First-principles data

crystal; symmetry; case; method; remark; reduction in lattice thermal conductivity at 300 K [%]; added lattice thermal resistivity Δ(1/κL) at 300 K [m K/kW]
zinc blende GeSi; -; gallium dopant on a silicon site, ordered structure, -1 charge state, defect concentration 1×10²⁰ cm⁻³, electron-phonon scattering neglected; r2SCAN + T-matrix and Boltzmann transport; "this method missed its lab check on dopants that give free carriers; the real, disordered material conducts heat much less well"; 43; 5.9
monoclinic zirconium(IV) oxide; -; aluminum dopant on a zirconium site, charge state -1, free-carrier scattering neglected, defect concentration 1 × 10²⁰ cm⁻³, directionally averaged; PBEsol (partly with r2SCAN force constants) + T-matrix and Boltzmann transport; "the same calculation in r2SCAN missed its lab check on dopants that give free carriers; the defect's scattering is probably a little low; the host's anharmonic force constants fit less well than usual"; 11; 12
wurtzite AlN; P63mc; interstitial Si, charge +2, no free-carrier scattering, 1e20 defects/cm³, averaged over directions; r2SCAN + T-matrix and Boltzmann transport; "this method missed its lab check on dopants that give free carriers; the defect's scattering is probably a little low; rough, as a distortion around the defect is nearly unstable"; 66; 5.6
BN; F-43m; Cl on N's site, charge +2, no free-carrier scattering, 1e20 defects/cm³; HSE06 (partly with r2SCAN force constants) + T-matrix and Boltzmann transport; "the same calculation in r2SCAN missed its lab check on dopants that give free carriers; the defect's scattering is probably a little low; from a small supercell, whose images affect the defect strongly"; 48; 1.0